First-principles data

* two-Si-backed N dangling-bond trap near the Si3N4-on-Si(001) interface, 0.1 Å into the amorphous Si3N4 from interface 1, total charge 0, reaction: N• + H2 → N-H + H: HSE06 + transition-state theory with a kT/h prefactor (remark: one path at one site in one model; the released atom ends up bonded, not free; a carrier stays in the bands, so the reacting atoms have another charge; not checked against measurements) decadic logarithm of the forward rate constant in 1/s, corrected for zero-point energy, at 125 °C 6.0, decadic logarithm of the forward rate constant in 1/s, corrected for zero-point energy, at 400 °C 9.1, log10 kr (s⁻¹, ZPE-corrected, T = 125 °C) -2.0, log10 kr (s⁻¹, ZPE-corrected, T = 400 °C) 4.3
* near-interfacial V_O in an amorphous Al2O3/InGa3Zn2O8 bilayer, both layers amorphous, 1.1 Å into the amorphous InGa3Zn2O8 from interface 1, total charge +1, reaction: H in the O vacancy → the vacancy + H on a nearby anion: HSE06 + transition-state theory with a kT/h prefactor (remark: one path at one site in one model; not checked against measurements) decadic logarithm of the forward rate constant in 1/s, corrected for zero-point energy, at 125 °C -2.3, decadic logarithm of the forward rate constant in 1/s, corrected for zero-point energy, at 400 °C 4.1, log10 kr (s⁻¹, ZPE-corrected, T = 125 °C) 5.9, log10 kr (s⁻¹, ZPE-corrected, T = 400 °C) 9.0
* N vacancy near the interface of Si3N4 on the polar faces of GaN, 0.8 Å into the GaN from interface 2, the N face, (000-1), of GaN against Si3N4, total charge +2, reaction: H in the N vacancy → the vacancy + H on a nearby anion: r2SCAN + transition-state theory with a kT/h prefactor (remark: one path at one site in one model; not checked against measurements) decadic logarithm of the forward rate constant in 1/s, corrected for zero-point energy, at 125 °C -8.9, decadic logarithm of the forward rate constant in 1/s, corrected for zero-point energy, at 400 °C 0.2, log10 kr (s⁻¹, ZPE-corrected, T = 125 °C) -28.0, log10 kr (s⁻¹, ZPE-corrected, T = 400 °C) -11.0
* a Si dangling bond (backed by three N) near the interface of Si3N4 on the polar faces of Al0.25Ga0.75N, 5.1 Å into the amorphous Si3N4 from interface 2, the N face, (000-1), of Al0.25Ga0.75N against Si3N4, total charge 0, reaction: Si-H + H′2 → Si-H′ + HH′: RPBE + transition-state theory with a kT/h prefactor (remark: one path at one site in one model; not checked against measurements) decadic logarithm of the forward rate constant in 1/s, corrected for zero-point energy, at 125 °C -14.0, decadic logarithm of the forward rate constant in 1/s, corrected for zero-point energy, at 400 °C -2.8
* regular silicon-silicon bond near the interface of Si4O5N2 on Si(001), 0.1 Å into the amorphous Si4O5N2 from interface 2, total charge 0, reaction: Si-Si + H2 → Si-H + H-Si: RPBE + transition-state theory with a kT/h prefactor (remark: one path at one site in one model; more than one step, with one saddle converged; not checked against measurements) decadic logarithm of the forward rate constant in 1/s, corrected for zero-point energy, at 125 °C -11.2, decadic logarithm of the forward rate constant in 1/s, corrected for zero-point energy, at 400 °C -1.1, log10 kr (s⁻¹, ZPE-corrected, T = 125 °C) 3.9, log10 kr (s⁻¹, ZPE-corrected, T = 400 °C) 7.8
* Si dangling bond backed by two Si and one Ge near the interface of the HfO2/SiO2 stack on Si0.75Ge0.25(001) strained to Si, 0.4 Å into the Si0.75Ge0.25 from interface 1, the upper (001) face of Si0.75Ge0.25 against SiO2, total charge 0, reaction: among the atoms of Si• + HF, a step that breaks Ge-Si, Hf-F and O-H and forms Si-F and Si-H: HISS + transition-state theory with a kT/h prefactor (remark: one path at one site in one model; a more direct path may be much lower; not checked against measurements) decadic logarithm of the forward rate constant in 1/s, corrected for zero-point energy, at 125 °C -25.7, decadic logarithm of the forward rate constant in 1/s, corrected for zero-point energy, at 400 °C -9.7, log10 kr (s⁻¹, ZPE-corrected, T = 125 °C) -14.3, log10 kr (s⁻¹, ZPE-corrected, T = 400 °C) -2.9
* near-interfacial V_O in an amorphous SiO2/InGaZnO4 bilayer, both layers amorphous, 6.4 Å into the amorphous InGaZnO4 from interface 1, total charge 0, reaction: the O vacancy + H2 → 2 H on its cations: RPBE + transition-state theory with a kT/h prefactor (remark: one path at one site in one model; may include a change elsewhere in the stack; the reactants have a lower arrangement; not checked against measurements) decadic logarithm of the forward rate constant in 1/s, corrected for zero-point energy, at 125 °C 10.8, decadic logarithm of the forward rate constant in 1/s, corrected for zero-point energy, at 400 °C 11.9
* SiO2 layer on Si(110), Si dangling bond (backed by three Si, a centre of the Pb family) near the interface, 0.9 Å into the Si from interface 1, total charge 0, reaction: Si• + H2 → Si-H + H: HSE06 + transition-state theory with a kT/h prefactor (remark: one path at one site in one model; the released atom ends up bonded, not free; this method missed its lab check) decadic logarithm of the forward rate constant in 1/s, corrected for zero-point energy, at 125 °C 2.2, decadic logarithm of the forward rate constant in 1/s, corrected for zero-point energy, at 400 °C 6.8, log10 kr (s⁻¹, ZPE-corrected, T = 125 °C) 3.8, log10 kr (s⁻¹, ZPE-corrected, T = 400 °C) 7.8
* near-interfacial oxygen vacancy in the GeO2/Ge(001) system, 5.1 Å into the amorphous GeO2 from interface 2, total charge 0, reaction: Ge-Ge + H2 → Ge-H + H-Ge: r2SCAN + transition-state theory with a kT/h prefactor (remark: one path at one site in one model; may include a change elsewhere in the stack; not checked against measurements) decadic logarithm of the forward rate constant in 1/s, corrected for zero-point energy, at 125 °C -7.0, decadic logarithm of the forward rate constant in 1/s, corrected for zero-point energy, at 400 °C 1.4, log10 kr (s⁻¹, ZPE-corrected, T = 125 °C) -17.2, log10 kr (s⁻¹, ZPE-corrected, T = 400 °C) -4.7
* regular O atom near the interface of amorphous Al2O3 on β-Ga2O3(-201), 1.4 Å into the amorphous Al2O3 from interface 1, total charge +1, reaction: O-H → H on another O, sought towards the channel's middle: HSE06 + transition-state theory with a kT/h prefactor (remark: one path at one site in one model; not checked against measurements) decadic logarithm of the forward rate constant in 1/s, corrected for zero-point energy, at 125 °C 10.7, decadic logarithm of the forward rate constant in 1/s, corrected for zero-point energy, at 400 °C 11.8, log10 kr (s⁻¹, ZPE-corrected, T = 125 °C) 7.7, log10 kr (s⁻¹, ZPE-corrected, T = 400 °C) 10.1
* Si dangling bond backed by two C and one N near the nitrided SiO₂/4H-SiC(112̄0) interface, 0.6 Å into the 4H-SiC from interface 1, total charge 0, reaction: Si-H + H′2 → Si-H′ + HH′: r2SCAN + transition-state theory with a kT/h prefactor (remark: one path at one site in one model; an end point may not be fully relaxed; the same calculation in HSE06 missed its lab check) decadic logarithm of the forward rate constant in 1/s, corrected for zero-point energy, at 125 °C -12.9, decadic logarithm of the forward rate constant in 1/s, corrected for zero-point energy, at 400 °C -2.1, log10 kr (s⁻¹, ZPE-corrected, T = 125 °C) -8.6, log10 kr (s⁻¹, ZPE-corrected, T = 400 °C) 0.4
* a regular Si-Si bond near the interface of SiO2 on Si0.75Ge0.25(001) strained to Si, 1.6 Å into the Si0.75Ge0.25 from interface 1, total charge 0, reaction: Si-Si + H2 → Si-H + H-Si: RPBE + transition-state theory with a kT/h prefactor (remark: one path at one site in one model; the reactants have a lower arrangement; not checked against measurements) decadic logarithm of the forward rate constant in 1/s, corrected for zero-point energy, at 125 °C -4.6, decadic logarithm of the forward rate constant in 1/s, corrected for zero-point energy, at 400 °C 2.8
* host O atom near the interface of a-HfO2 on a-InGa3Zn2O8, 0.7 Å into the amorphous InGa3Zn2O8 from interface 1, total charge +1, reaction: O-H → H on another O, sought towards the channel's middle: r2SCAN + transition-state theory with a kT/h prefactor (remark: one path at one site in one model; not checked against measurements) decadic logarithm of the forward rate constant in 1/s, corrected for zero-point energy, at 125 °C 5.8, decadic logarithm of the forward rate constant in 1/s, corrected for zero-point energy, at 400 °C 9.0, log10 kr (s⁻¹, ZPE-corrected, T = 125 °C) 7.3, log10 kr (s⁻¹, ZPE-corrected, T = 400 °C) 9.8
* SiO2 on Si0.5Ge0.5(001) with the in-plane lattice parameter of the Si0.5Ge0.5 fixed to that of Si, Si dangling bond (backed by two Si and one Ge, a model of the Pb1 centre) near the interface, 1.0 Å into the Si0.5Ge0.5 from interface 1, total charge 0, reaction: Si• + H2 → Si-H + H: HISS + transition-state theory with a kT/h prefactor (remark: one path at one site in one model; the same calculation in HSE06 missed its lab check) decadic logarithm of the forward rate constant in 1/s, corrected for zero-point energy, at 125 °C -0.6, decadic logarithm of the forward rate constant in 1/s, corrected for zero-point energy, at 400 °C 5.1, log10 kr (s⁻¹, ZPE-corrected, T = 125 °C) 10.7, log10 kr (s⁻¹, ZPE-corrected, T = 400 °C) 11.8
* near-interfacial V_O in an amorphous HfO2/In3GaZn2O8 bilayer, both layers amorphous, 1.4 Å into the amorphous HfO2 from interface 2, total charge 0, reaction: the O vacancy + H2 → 2 H on its cations: HISS + transition-state theory with a kT/h prefactor (remark: one path at one site in one model; not checked against measurements) decadic logarithm of the forward rate constant in 1/s, corrected for zero-point energy, at 125 °C 10.4, decadic logarithm of the forward rate constant in 1/s, corrected for zero-point energy, at 400 °C 11.6, log10 kr (s⁻¹, ZPE-corrected, T = 125 °C) -5.8, log10 kr (s⁻¹, ZPE-corrected, T = 400 °C) 2.1
* an O vacancy near the interface of monoclinic ZrO2(001) on amorphous SiO2, 0.7 Å into the monoclinic ZrO2 from interface 1, total charge +1, reaction: H in the O vacancy → the vacancy + H on a nearby anion: HISS + transition-state theory with a kT/h prefactor (remark: one path at one site in one model; not checked against measurements) decadic logarithm of the forward rate constant in 1/s, corrected for zero-point energy, at 125 °C -23.8, decadic logarithm of the forward rate constant in 1/s, corrected for zero-point energy, at 400 °C -8.6
* threefold-coordinated Ge with a dangling bond, bonded to two Ge and one Si, near the interface of SiO2 on strain-relaxed Si0.25Ge0.75(001), 0.5 Å into the Si0.25Ge0.75 from interface 2, total charge 0, reaction: Ge-H → bare Ge + H in a nearby bond: RPBE + transition-state theory with a kT/h prefactor (remark: one path at one site in one model; the same calculation in HSE06 missed its lab check) decadic logarithm of the forward rate constant in 1/s, corrected for zero-point energy, at 125 °C -12.3, decadic logarithm of the forward rate constant in 1/s, corrected for zero-point energy, at 400 °C -1.8
* O vacancy near the interface of SiO2 on the polar faces of Al0.25Ga0.75N, 1.0 Å into the amorphous SiO2 from interface 1, the metal face, (0001), of Al0.25Ga0.75N against SiO2, total charge 0, reaction: the O vacancy + H2 → 2 H on its cations: HISS + transition-state theory with a kT/h prefactor (remark: one path at one site in one model; the reactants have a lower arrangement; not checked against measurements) decadic logarithm of the forward rate constant in 1/s, corrected for zero-point energy, at 125 °C 5.9, decadic logarithm of the forward rate constant in 1/s, corrected for zero-point energy, at 400 °C 9.0
* O vacancy near the interface of amorphous Al2O3 on bixbyite In2O3(001), 0.0 Å into the amorphous Al2O3 from interface 2, total charge 0, reaction: the O vacancy + H2 → 2 H on its cations: r2SCAN + transition-state theory with a kT/h prefactor (remark: one path at one site in one model; not checked against measurements) decadic logarithm of the forward rate constant in 1/s, corrected for zero-point energy, at 125 °C 10.8, decadic logarithm of the forward rate constant in 1/s, corrected for zero-point energy, at 400 °C 11.9, log10 kr (s⁻¹, ZPE-corrected, T = 125 °C) 5.3, log10 kr (s⁻¹, ZPE-corrected, T = 400 °C) 8.6
* Ga dangling bond back-bonded to three N atoms near the interface of SiO2 on the polar faces of GaN, 0.7 Å into the GaN from interface 1, the Ga face, (0001), of GaN against SiO2, total charge 0, reaction: Ga• + H2 → Ga-H + H: r2SCAN+rVV10 + transition-state theory with a kT/h prefactor (remark: one path at one site in one model; the released atom ends up bonded, not free; not checked against measurements) decadic logarithm of the forward rate constant in 1/s, corrected for zero-point energy, at 125 °C 3.8, decadic logarithm of the forward rate constant in 1/s, corrected for zero-point energy, at 400 °C 7.8
* a Si dangling bond (backed by three Si) near the interface of HfO2/SiO2 on Si(001), 0.6 Å into the Si from interface 4, the lower (001) face of Si against SiO2, total charge 0, reaction: Si• + H2O → Si-OH + H: LC-ωPBE + transition-state theory with a kT/h prefactor (remark: one path at one site in one model; the released atom ends up bonded, not free; not checked against measurements) decadic logarithm of the forward rate constant in 1/s, corrected for zero-point energy, at 125 °C -2.0, decadic logarithm of the forward rate constant in 1/s, corrected for zero-point energy, at 400 °C 4.3, log10 kr (s⁻¹, ZPE-corrected, T = 125 °C) 0.3, log10 kr (s⁻¹, ZPE-corrected, T = 400 °C) 5.7
* threefold-coordinated Si atom bonded to two N and one O, close to the Si2N2O/Si(001) interface, 3.5 Å into the amorphous Si2N2O from interface 1, total charge 0, reaction: Si• + H2O → Si-OH + H: HISS + transition-state theory with a kT/h prefactor (remark: one path at one site in one model; the released atom ends up bonded, not free; not checked against measurements) decadic logarithm of the forward rate constant in 1/s, corrected for zero-point energy, at 125 °C -0.9, decadic logarithm of the forward rate constant in 1/s, corrected for zero-point energy, at 400 °C 5.0, log10 kr (s⁻¹, ZPE-corrected, T = 125 °C) -4.0, log10 kr (s⁻¹, ZPE-corrected, T = 400 °C) 3.1
* near-interfacial V_O in an amorphous Al2O3/InGaZn4O7 bilayer, both layers amorphous, 0.2 Å into the amorphous Al2O3 from interface 1, total charge +1, reaction: H in the O vacancy → the vacancy + H on a nearby anion: HISS + transition-state theory with a kT/h prefactor (remark: one path at one site in one model; may include a change elsewhere in the stack; not checked against measurements) decadic logarithm of the forward rate constant in 1/s, corrected for zero-point energy, at 125 °C -5.9, decadic logarithm of the forward rate constant in 1/s, corrected for zero-point energy, at 400 °C 2.0, log10 kr (s⁻¹, ZPE-corrected, T = 125 °C) -1.0, log10 kr (s⁻¹, ZPE-corrected, T = 400 °C) 4.9
* near-interfacial V_O in an amorphous HfO2/InGaZnO4 bilayer, both layers amorphous, 2.4 Å into the amorphous InGaZnO4 from interface 1, total charge +2, reaction: H in the O vacancy + H on a nearby anion → the vacancy + H2: HISS + transition-state theory with a kT/h prefactor (remark: one path at one site in one model; not checked against measurements) decadic logarithm of the forward rate constant in 1/s, corrected for zero-point energy, at 125 °C 0.9, decadic logarithm of the forward rate constant in 1/s, corrected for zero-point energy, at 400 °C 6.1, log10 kr (s⁻¹, ZPE-corrected, T = 125 °C) 6.4, log10 kr (s⁻¹, ZPE-corrected, T = 400 °C) 9.3